{"formula": "amorphous HfO2 with 6.7 OH per nm²", "case": "C atom (in C5H9O2; bonded to 4 C) of reacted tBuCOOH (split into C5H9O2 (on Hf) and H (on O)), coverage 0.84 per nm²", "xc": "HSE06 ΔSCF on r2SCAN+rVV10 geometries", "remark": "its lab check passed, but had no case like this; one small patch, and a learned potential made the glass; other products may be lower", "carbon 1s ionisation energy referred to the adsorbate-free surface's vacuum level after calibration against a single measured line [eV]": 290.36}
{"formula": "Sn(NMe2)4 adsorbed on bare TiN(100)", "case": "associative (non-dissociative) adsorption at 0.86 nm⁻²", "xc": "rev-vdW-DF2", "remark": "the same calculation in r2SCAN+rVV10 missed its lab check; at best metastable, as a reacted form is lower in r2SCAN+rVV10", "adsorption energy E_ads (negative = exothermic) [eV]": -1.13}
{"formula": "clean C54-TiSi₂(001)", "case": "reaction C3H9Si* + H2 → C3H10Si + H* at a full inhibitor layer of (dimethylamino)trimethylsilane (bound by SiMe3(NMe2) → SiC3H9* + C2H6N*; 1.3 per nm²), surface cell area 1.57 nm²", "xc": "optB88-vdW//r2SCAN+rVV10", "remark": "r2SCAN+rVV10 missed its lab check on layers' densities and losses; the slab has a lower form", "reaction energy from the separated reactants to the separated products [eV]": 0.60}
{"formula": "HfO₂:Sr (Pca2₁, 3.12% cation-site substitution, 1.56% of O sites vacant for charge balance)", "case": "in-plane lattice fixed to the polar phase's (111) plane at -3% biaxial strain, most stable orientation of this phase, one Hf₃₁SrO₆₃ special quasirandom structure", "xc": "LDA", "remark": "not checked against measurements", "energy difference from the polar Pca2_1 film, E − E_film(Pca2_1) [meV per formula unit]": -0.3}
{"formula": "4H-SiC(0001), with one H on each top Si atom", "case": "tetrakis(dimethylamido)hafnium adsorbed, 0.98 nm² cell", "xc": "r2SCAN+rVV10", "remark": "not checked against measurements; on the hexagonally stacked one of this polytype's two terraces", "adsorption energy of the intact molecule, negative when bound [eV]": -0.59}
{"formula": "monoclinic (P21/c) HfO2 with Al on 6.25% of the cation sites and V on 6.25% of the cation sites", "case": "stress-free, one quasi-random Hf28Al2V2O64 cell", "xc": "r2SCAN+rVV10", "angle between the a and c axes of the monoclinic cell (β) [deg]": 98.6, "volume per cation [Å3]": 33.83}
{"formula": "gaseous SiCl3⁻", "case": "singlet, anion of: silicon trichloride", "xc": "ωB97X-D3(BJ)", "ZPVE [eV]": 0.109}
{"formula": "the gas-phase reaction SnMe3(NEtMe) → SnMe3(NHMe) + C2H4", "xc": "ωB97M-V//PBE0-D3(BJ)", "remark": "not checked against measurements", "ΔH‡_298K for a single step [kJ/mol]": 250.6, "single-step barrier height in Gibbs free energy at 298 K and 1 bar [kJ/mol]": 248, "single-step barrier height in Gibbs free energy at 500 K and 1 bar [kJ/mol]": 248, "single-step barrier height in Gibbs free energy at 700 K and 1 bar [kJ/mol]": 248}
{"formula": "reaction Ru(C6H6)(chd)* → Ru(cyclo[CCHCHCHCHCH])(chd)* + H* on Ru(0001) precovered with 2.5 CN per nm²", "case": "1.59 nm² cell, chd: 1,3-cyclohexadiene", "xc": "rev-vdW-DF2", "remark": "this method missed its lab check on clean surfaces' barriers; any barrier to entering the layer is left out", "transition-state energy relative to the gas-phase reactant [eV]": -1.33}
{"formula": "gas-phase dissociative electron attachment e⁻ + ZrF(NMe2)2 → ZrF(NMe2)⁻ + NMe2", "xc": "r2SCAN-D4//ωB97X-D3(BJ)", "remark": "not checked against measurements", "Eth (thermochemical, 0 K) [eV]": 3.30}
{"formula": "Mo self-diffusion along the Σ3 (110) twist grain boundary in bcc Mo", "xc": "PBEsol", "remark": "the same calculation in r2SCAN missed its lab check", "energy barrier for molybdenum-vacancy migration parallel to [1-12] [eV]": 1.03, "energy barrier for molybdenum-vacancy migration parallel to [1-1-1] [eV]": 0.89, "Mo self-interstitial migration energy along [1-12] [eV]": 0.14, "Mo self-interstitial migration energy along [1-1-1] [eV]": 0.21}
{"formula": "Na₃AgIn₂", "sg": "Fd-3m", "case": "at the r2SCAN equilibrium geometry", "xc": "HSE06", "average Fermi velocity [×10⁵ m/s]": 4.56}